With DFT (PBEsol), we obtain for orthorhombic TiAu2K2Se4 (space group C222, #21) a ΔEf of -0.85 eV per atom. With SevenNet-0 (machine-learned potential), we obtain for monoclinic SnGaBa2P (space group P21/m, #11) (remark: without LO-TO splitting) a highest phonon wavenumber at q = 0 (without LO–TO splitting) of 349 cm-1. With DFT (r2SCAN), we obtain for tetragonal Ga2In4PdLa (space group P4/mmm, #123) an average volume per atom of 22.8 Å³/atom. Calculations on Zr3CP (space group Cmcm) with r2SCAN+SOC yield an average volume per atom of 16.7 Å³/atom. Calculations on rhombohedral SnBaK2I6 (space group R3, #146) (at 2 GPa) with DFT (PBEsol) (remark: doubtful) yield a CBM effective mass of 1.50 m₀. With rVV10, we obtain for orthorhombic ZrW3S6Te2 (space group Imm2, #44) a N(E) within ~0.4 eV of EF of 0.440 states/eV per atom. Calculations on hexagonal ZnCuAgY3Li3 (space group P-6, #174) with optB88-vdW yield a N(E) within ~0.2 eV of EF of 1.001 states/eV per atom. With DFT (r2SCAN), we obtain for cubic GaNiIrAl (space group F-43m, #216) a N(E) within ~0.2 eV of EF of 0.505 states/eV per atom and an avg. Fermi velocity vF of 5.765 10⁵ m/s. With DFT (PBEsol), we obtain for triclinic Cd4ZnS4Se (space group P1, #1) (-1.5% uniaxial strain along [010]) a strain-induced change in total energy of 1.023 meV atom⁻¹ and a uniaxial stress (+ tensile, − compressive) of -0.809 GPa. Calculations on tetragonal B7N4P3 (space group I-4m2, #119) with DFT (PBEsol) yield a CBM effective mass of 0.32 m₀. With hybrid DFT (HSE06), we obtain for monoclinic Be2KF5 (space group C2, #5) (-0.5% uniaxial strain along [001]) an average volume per atom of 13.7 Å³/atom. Calculations on trigonal WTa2Si3C6 (space group P3m1, #156) with optB86b-vdW yield an average volume per atom of 12.1 Å³/atom.